Simulation summary

Compound	Space group	Theory	Remark	Formation energy referenced to the P4/mbm phases of NaNbO$_3$ and NaTaO$_3$ [meV per atom]
Na2TaNbO6	P4/m	rSCAN	doubtful: it includes the strain energy of another functional's geometry	0.289